DFT results

With PBEsol, we obtain for YScTa2O8 [P2] (+1.5% biaxial strain in the (010) plane, other dimensions held) a strain energy of 6.433 meV/atom and a mean in-plane normal stress in the tension-positive convention of 5.865 GPa.
With HSE06@PBE, we obtain for a sheet of SnBiSbTe4 a calculated E_g^dir of 1.051 eV.
Calculations on PbSiSb2 [R3m] (on the lattice of PbSiBi2) with PBEsol yield a DOS near E_F (about ±0.2 eV) of 0.467 states/eV per atom.
Calculations on RuO2 [P42/mnm] (at 3 GPa) with PET-OMat-S (machine-learned potential) yield a minimum optical phonon frequency ω_min at the Γ point (imaginary modes negative) of 193.0 cm-1.
With PET-OMAD-S (machine-learned potential), we obtain for Ir2GaPb [P-6m2] a formation energy from the elements of 0.1 eV/atom.
In the lab, unstrained LiCl (Fm-3m) shows a density of 2.07 g/cm³ (theoretical density). With PBEsol, we obtain for rock-salt lithium chloride [Fm-3m] (-0.8% uniaxial strain along [001]) a mass density of 2.181 g cm⁻³, a ⟨d_NN⟩ of 2.510 Å, a smallest first-neighbour distance of chlorine of 2.510 Å, a first-shell Cl bond distance (max.) of 2.535 Å and a strain averaged over the two transverse directions of 0.199 %.
With PBEsol, we obtain for HfZr3Ti2N6 [Cm] a volume of 11 Å³ per atom.
Calculations on AgAuSn8 [C222] with LAK (remark: doubtful: it includes the strain energy of another functional's geometry) yield a formation energy from the elements of 0.3 eV/atom.
With vdW-DF-cx, we obtain for Zn4SnGeSi2N8 [P1] a volume of 11 Å³ per atom.
With SevenNet-l3i5 (machine-learned potential), we obtain for GaAlNP [Pmm2] (-2% biaxial strain in the (001) plane) a volume of 15 Å³ per atom.
With GFN1-xTB (tight binding), we obtain for SnGeSi4 [Imm2] (+1.5% biaxial strain in the (001) plane) a strain energy of 3.371 meV/atom and a mean in-plane normal stress in the tension-positive convention of 1.481 GPa.
Calculations on ZnCdGa4O8 [F-43m] (-4.5% biaxial strain in the (001) plane) with GFN1-xTB (tight binding) yield a volume of 11 Å³ per atom.